Calculated properties

| Compound | Space group | System | Theory | Remark | Result |
|---|---|---|---|---|---|
| unsupported 6-cation-layer Hf0.5Zr0.5O2 (010) slab cleaved from the monoclinic P21/c phase | - | hafnium planes alternating with zirconium planes, each surface having 1 oxygen atom(s) per 27 Å² cell replaced with 2 chlorine atoms apiece | r2SCAN on r2SCAN+rVV10 geometries | not checked against measurements | surface energy (mean of both faces, relative to the crystal and free HCl and H2O at 0 K) 1.16 J/m²; energy relative to the bulk monoclinic (P21/c) phase and free HCl and H2O at 0 K 319.1 meV per cation; energy change from the bare film (per O replaced by 2 Cl, taking up HCl and giving off H2O, negative if favorable) -0.513 eV; magnitude of the difference between its faces' vacuum levels 0.40 eV |
| unsupported 2-cation-layer (001) slab cleaved from ferroelectric o-HfO2 (Pca21) | - | polar axis [001], adsorbed species: OH⁻ (positive face) and H⁺ (negative face), 1 each per 26 Å² | r2SCAN+rVV10 | not checked against measurements | surface energy (mean of both faces, relative to the crystal and free H2O at 0 K) 1.43 J/m²; energy relative to the bulk monoclinic (P21/c) phase and free H2O at 0 K 1215.0 meV per cation; energy of the crystal that it was cut from relative to the bulk monoclinic (P21/c) phase 44.8 meV per cation |
| substrate-free ZrO2 film 6 cation layers thick, cut parallel to the (001) plane of the antipolar Pbca crystal | - | Miller indices referred to a 10.1 × 5.3 × 5.1 Å cell, under -3% biaxial strain, clean surfaces | one-shot HSE06 on r2SCAN+rVV10 orbitals and geometries | not checked against measurements | surface energy (mean of both faces, relative to the equally strained crystal) 1.67 J/m²; energy relative to the bulk monoclinic (P21/c) phase without strain 573.5 meV per cation; energy of the equally strained crystal that it was cut from relative to the bulk monoclinic (P21/c) phase without strain 139.6 meV per cation |
| 4-cation-layer rutile (P42/mnm) SnO2(110) slab in vacuum | - | 2 adsorbed HCl per face in a 2×1 cell (43 Å²) | one-shot HSE06 on r2SCAN+rVV10 orbitals and geometries | not checked against measurements | surface energy (mean of both faces, relative to the crystal and free HCl at 0 K) -0.23 J/m²; energy relative to the bulk rutile (P42/mnm) phase and free HCl at 0 K -75.6 meV per cation; energy change from the bare film (per HCl taken up, negative if favorable) -1.933 eV |
| (100) NiAl surface | Pm-3m, cubic | outer planes as cut: Ni/Al/Ni/Al at depths of 0.0/1.4/2.9/4.3 Å | rev-vdW-DF2 | not checked against measurements | surface energy (at mid-range chemical potentials) 2.80 J/m²; surface energy (Al-poor limit) 2.55 J/m²; surface energy (Al-rich limit) 3.05 J/m² |
| free-standing α-Ga2O3(01-12) slab (corundum, R-3c) with 14 cation layers | - | indices in the a, b, c = 5.0, 5.0, 13.4 Å setting, adsorbate-free | r2SCAN on r2SCAN+rVV10 geometries | not checked against measurements | surface energy (mean of both faces) 1.53 J/m²; energy relative to the bulk β (C2/m) phase 210.4 meV per cation; energy of the crystal that it was cut from relative to the bulk β (C2/m) phase 28.6 meV per cation; magnitude of the difference between its faces' vacuum levels 0.00 eV |
| (10-11) Pd2Si surface | P-62m, hexagonal | outer planes as cut: Pd/Si/PdSi/Si at depths of 0.0/0.2/0.7/1.2 Å | RPBE//rev-vdW-DF2 | not checked against measurements | surface energy (at mid-range chemical potentials) 1.14 J/m² |
| NbAl3 | I4/mmm | (103) surface, outer planes as cut: Al/Nb/Al/Al at depths of 0.0/0.6/1.2/1.7 Å, axes: 3.8 × 3.8 × 8.6 Å | r2SCAN+rVV10//rev-vdW-DF2 | not checked against measurements | surface energy (at mid-range chemical potentials) 2.94 J/m² |
| (111) Al3Sc surface | Pm-3m, cubic | - | rev-vdW-DF2 | not checked against measurements | surface energy 1.38 J/m² |